{"formula": "Y₆C₂N", "sg": "C2/m", "case": "neutral C_N defect, 36-atom supercell, elemental reference states", "xc": "HSE06", "remark": "doubtful: it includes the strain energy of another functional's geometry", "defect formation energy [eV]": 2.3}